{"formula": "Ba4P2S", "sg": "Fd-3m, cubic", "xc": "PET-OMAD-S (machine-learned potential)", "remark": "without LO-TO splitting", "highest-frequency Γ mode without LO–TO splitting [cm⁻¹]": 234}
{"formula": "C4H4I2ZnN2", "sg": "Imma, orthorhombic", "xc": "rVV10", "remark": "without LO-TO splitting", "highest-frequency Γ mode without LO–TO splitting [cm⁻¹]": 3133}
{"formula": "Cu2Co2Al7", "sg": "C2/m, monoclinic", "xc": "MACE-MPA-0 (machine-learned potential)", "remark": "without LO-TO splitting", "highest-frequency Γ mode without LO–TO splitting [cm⁻¹]": 407}
{"formula": "Ba2SrAlO", "sg": "P4/mmm, tetragonal", "xc": "HSE", "remark": "without LO-TO splitting", "highest-frequency Γ mode without LO–TO splitting [cm⁻¹]": 245}
{"formula": "C5H4N2O2", "sg": "P2_1/m, monoclinic", "case": "at 1 GPa", "xc": "rVV10", "remark": "without LO-TO splitting", "highest-frequency Γ mode without LO–TO splitting [cm⁻¹]": 3192}
{"formula": "La2FeNiO6", "sg": "R-3, rhombohedral", "xc": "SevenNet-l3i5 (machine-learned potential)", "remark": "without LO-TO splitting", "highest-frequency Γ mode without LO–TO splitting [cm⁻¹]": 471}
{"formula": "GaB2NP2", "sg": "P3m1", "xc": "HSE", "remark": "without LO-TO splitting", "highest-frequency Γ mode without LO–TO splitting [cm⁻¹]": 940}
{"formula": "La4PSe3", "sg": "I4/mmm, tetragonal", "xc": "GGA-PBEsol", "remark": "without LO-TO splitting", "highest-frequency Γ mode without LO–TO splitting [cm⁻¹]": 258}
{"formula": "C5H5Br5", "sg": "P21/c", "xc": "PET-OMAD-S+D3(BJ) (machine-learned potential)", "remark": "without LO-TO splitting", "highest-frequency Γ mode without LO–TO splitting [cm⁻¹]": 3041}
{"formula": "yttrium pyrogermanate", "sg": "P4_32_12, tetragonal", "xc": "r²SCAN", "remark": "without LO-TO splitting", "highest-frequency Γ mode without LO–TO splitting [cm⁻¹]": 888}
{"formula": "Cd3ZnS2Te2", "sg": "P3m1", "xc": "r²SCAN", "remark": "without LO-TO splitting", "highest-frequency Γ mode without LO–TO splitting [cm⁻¹]": 308}
{"formula": "Ag3NbS2Se2", "sg": "Cmm2, orthorhombic", "xc": "GGA-PBEsol", "remark": "without LO-TO splitting", "highest-frequency Γ mode without LO–TO splitting [cm⁻¹]": 386}
{"formula": "C20H12As4S4", "sg": "C2/c, monoclinic", "xc": "rVV10", "remark": "without LO-TO splitting", "highest-frequency Γ mode without LO–TO splitting [cm⁻¹]": 3158}
{"formula": "K5HCl4", "sg": "R-3m, rhombohedral", "xc": "PET-MAD-S 1.6 (machine-learned potential)", "remark": "without LO-TO splitting", "highest-frequency Γ mode without LO–TO splitting [cm⁻¹]": 630}
{"formula": "Sc6AsP4Bi", "sg": "C2/m, monoclinic", "xc": "MACE-MPA-0 (machine-learned potential)", "remark": "without LO-TO splitting", "highest-frequency Γ mode without LO–TO splitting [cm⁻¹]": 314}
{"formula": "Fe6Mn3PdNi2", "sg": "P4/mmm", "xc": "SevenNet-0 (machine-learned potential)", "remark": "without LO-TO splitting", "highest-frequency Γ mode without LO–TO splitting [cm⁻¹]": 381}
{"formula": "Zr12Cu3Ni", "sg": "I4/mmm", "xc": "GGA-PBEsol", "remark": "without LO-TO splitting", "highest-frequency Γ mode without LO–TO splitting [cm⁻¹]": 214}
{"formula": "Ca8Cu", "sg": "Fm-3m, cubic", "xc": "SG4", "remark": "without LO-TO splitting", "highest-frequency Γ mode without LO–TO splitting [cm⁻¹]": 192}
{"formula": "SrCoIn", "sg": "Pnma, orthorhombic", "xc": "GGA-PBEsol", "remark": "without LO-TO splitting", "highest-frequency Γ mode without LO–TO splitting [cm⁻¹]": 162}
{"formula": "C28H14Cl2N4", "sg": "P-1, triclinic", "xc": "vdW-DF2", "remark": "without LO-TO splitting", "highest-frequency Γ mode without LO–TO splitting [cm⁻¹]": 3153}
{"formula": "InAlZnO4", "sg": "R3m", "case": "on the lattice of InGaZnO4", "xc": "GGA-PBEsol", "remark": "without LO-TO splitting", "highest-frequency Γ mode without LO–TO splitting [cm⁻¹]": 643}
{"formula": "Mo3S4Se2", "sg": "Cm, monoclinic", "xc": "GFN1-xTB (tight binding)", "remark": "doubtful: it relaxed to a cell whose proportions differ from the given one's by over 8%; without LO-TO splitting", "highest-frequency Γ mode without LO–TO splitting [cm⁻¹]": 380}
{"formula": "Al2PAs", "sg": "R-3m, rhombohedral", "xc": "GFN1-xTB (tight binding)", "remark": "without LO-TO splitting", "highest-frequency Γ mode without LO–TO splitting [cm⁻¹]": 439}
{"formula": "Ca2MnBr6", "sg": "R-3, rhombohedral", "xc": "BEEF-vdW", "remark": "without LO-TO splitting", "highest-frequency Γ mode without LO–TO splitting [cm⁻¹]": 205}
{"formula": "GaAl4P2As3", "sg": "R3m, rhombohedral", "xc": "GGA-PBEsol", "remark": "without LO-TO splitting", "highest-frequency Γ mode without LO–TO splitting [cm⁻¹]": 438}
{"formula": "Ga2Al4P5As", "sg": "P3m1, trigonal", "xc": "GFN1-xTB (tight binding)", "remark": "without LO-TO splitting", "highest-frequency Γ mode without LO–TO splitting [cm⁻¹]": 425}
{"formula": "ScRuCuSn", "sg": "F-43m, cubic", "xc": "PET-OMat-S (machine-learned potential)", "remark": "without LO-TO splitting", "highest-frequency Γ mode without LO–TO splitting [cm⁻¹]": 227}
{"formula": "Be2SnPbBi4", "sg": "I-4, tetragonal", "xc": "PET-OMAD-S (machine-learned potential)", "remark": "without LO-TO splitting", "highest-frequency Γ mode without LO–TO splitting [cm⁻¹]": 460}
{"formula": "V5ReFe4", "sg": "P4/mmm, tetragonal", "xc": "SevenNet-l3i5 (machine-learned potential)", "remark": "without LO-TO splitting", "highest-frequency Γ mode without LO–TO splitting [cm⁻¹]": 264}
{"formula": "Ba3Ag2Bi4", "sg": "C2/m", "xc": "GGA-PBEsol", "remark": "without LO-TO splitting", "highest-frequency Γ mode without LO–TO splitting [cm⁻¹]": 144}
{"formula": "Hf2Ni4ZnAl", "sg": "P-3m1, trigonal", "xc": "GGA-PBEsol", "remark": "without LO-TO splitting", "highest-frequency Γ mode without LO–TO splitting [cm⁻¹]": 365}
{"formula": "Ti2TaMoNi2", "sg": "P4mm, tetragonal", "xc": "EAM (force field)", "remark": "doubtful: it relaxed to a cell whose proportions differ from the given one's by over 8%; without LO-TO splitting", "highest-frequency Γ mode without LO–TO splitting [cm⁻¹]": 265}